First-principles data

* TaIr [Pmma, orthorhombic]: LAK (remark: not checked against measurements; the lattice has imaginary phonons at 295 K in one or more functionals) Fermi surface area (both spin channels included) 34.2 Å⁻², average carrier speed at the Fermi level 5.34 ×10⁵ m/s, g(EF), electronic density of states per atom at the Fermi level 0.712 states/(eV atom)
* LiIr3 [Imm2, orthorhombic]: r2SCAN with spin–orbit coupling (remark: not checked against measurements) Fermi surface area (both spin channels included) 36.1 Å⁻², average carrier speed at the Fermi level 5.52 ×10⁵ m/s, g(EF), electronic density of states per atom at the Fermi level 0.649 states/(eV atom)
* LaCu2Si2 [I4/mmm]: r²SCAN (remark: not checked against measurements) Fermi surface area (both spin channels included) 20.1 Å⁻², average carrier speed at the Fermi level 7.83 ×10⁵ m/s, g(EF), electronic density of states per atom at the Fermi level 0.285 states/(eV atom)